First-principles data

We ran HSE06 on NaLiNpSe3 (space group P2_1/m, monoclinic) and found that its calculated minimum direct band gap is 2.09 eV.

We ran r2SCAN+rVV10 shifted to the HSE06 gap on BiAsS3 (space group Pnma, orthorhombic) and found that its refractive index along the a axis at 589 nm is 4.19, its refractive index along the b axis at 589 nm is 4.96 and its refractive index at 589 nm for light polarized along c is 4.26.

When Rh2PdZn4 (space group I4/mmm, tetragonal) is calculated with r2SCAN, the Re εr at 633 nm wavelength is -1.9 and the optical dielectric constant (imaginary part, 633 nm) is 21.

When C15H13Cl2N5Zn (space group C2/c, monoclinic) is calculated with r2SCAN+rVV10, the conduction-band effective mass is 7.30 m₀.

We ran r2SCAN on Ni6SnSe2 (space group I4mm) and found that its nearest-neighbour Ni–Se distance is 2.28 Å and its nearest-neighbour Ni–Sn distance is 2.59 Å.

When CrFeAs2 (space group Pnnm, orthorhombic) is calculated with r2SCAN, the electric field gradient Vzz at As is 7.75 ×10²¹ V/m², the quadrupole asymmetry parameter for arsenic is 0.43, the unsigned quadrupole coupling constant (QCC) of As is 58.3 MHz and the highest nuclear quadrupole resonance frequency of arsenic is 30.0 MHz.

We ran r2SCAN on HfNiCuAl (space group P6_3mc, hexagonal) and found that its imaginary dielectric function ε2 (interband only) at 3 eV is 18 and its imaginary dielectric function ε2 (interband only) at 5 eV is 9.9.

We ran r2SCAN+rVV10 on Sr2RhGe (space group R3m, rhombohedral) and found that its hyperbolic bandwidth is 0.42 eV and its average interband dielectric loss factor ε″ over the 800–2500 nm band is 16.

We ran HSE06 on Na4TlF5 (space group C2/m, monoclinic) and found that its calculated minimum direct band gap is 3.98 eV, its calculated SOC-corrected band gap is 3.76 eV and its calculated minimum vertical band gap in the presence of SOC is 3.76 eV.

When PuO2(SeO3) (space group P21/m) is calculated with r2SCAN+rVV10, the ΔEf is -2.0 eV/atom.

When MgHf2Ni9 (space group P4/mmm) is calculated with r2SCAN, the Fermi-level DOS including spin-orbit effects is 0.40 per eV per atom and the atomization energy per atom with SOC is 4.91 eV/atom.

When VNi14Sn (space group P4/mmm, tetragonal) is calculated with r2SCAN, the number of 3d electrons per vanadium atom in filled states is 3.9, the DOS-weighted average of E − EF over occupied V 3d states is -2.52 eV, the number of 3d electrons per nickel atom in filled states is 8.8, the DOS-weighted average of E − EF over occupied Ni 3d states is -2.25 eV, the number of 5s electrons per tin atom in filled states is 1.4 and the DOS-weighted average of E − EF over occupied Sn 5s states is -9.27 eV.